DFT results

| crystal | symmetry | functional | remark | formation energy [eV/atom] |
|---|---|---|---|---|
| MoPdSe4 | P21/c, #14 | mBEEF | - | -0.17 |
| Cr2Pt9Ti | P4/mmm, #123 | AM05 | doubtful: it includes the strain energy of another functional's geometry | -0.44 |